First-principles data

Formula; Case; Functional; Remark; Result
bare amorphous InGaZnO₄ substrate; O atom (bonded to C, and to Zn of the surface) of intact adsorbed CO2, coverage 0.86 per nm²; HSE06 ΔSCF on r2SCAN+rVV10 geometries; "its lab check passed, but had no case like this; one small patch, and a learned potential made the glass; a bond of the surface opens"; "O 1s binding energy (referenced to the vacuum level of the adsorbate-free surface, calibrated to one measured line) 538.00 eV; O 1s binding energy shift relative to the substrate peak 1.95 eV"
amorphous SiO2 with 4.1 OH per nm²; reaction O-H* + SiH(NMe2)3 → O-Si(NMe2)3* + H2 (SiH(NMe2)3 = tris(dimethylamino)silane), 1.45 nm² cell; ωB97M-V//r2SCAN+rVV10; "r2SCAN+rVV10 missed its lab check on barriers; one patch of a glass that a learned potential made; the slab has a lower form"; "transition-state energy relative to the adsorbed state 1.54 eV; apparent activation energy relative to the separated reactants 0.31 eV"